Calculations on wurtzite MgTe in P63mc (started as wurtzite) with HSE06@PBE yield a computed Eg (direct) of 3.136 eV. Measurements on MgTe (P63mc) find a band gap of 3.49 eV (β, wurtzite, direct).
Calculations on ordered Sn0.5Si0.5O2 in Cmmm with PW91 yield a computed Eg (direct) of 1.834 eV.
With PBE0@PBE, we obtain for GePN3 in Amm2 (in the unit cell of SnPN3) a computed Eg (direct) of 2.432 eV.
Calculations on ordered GeS0.5Te0.5 in Pm (biaxially strained by +1.6% in the (100) plane) with HSE06 yield a computed Eg (direct) of 0.665 eV.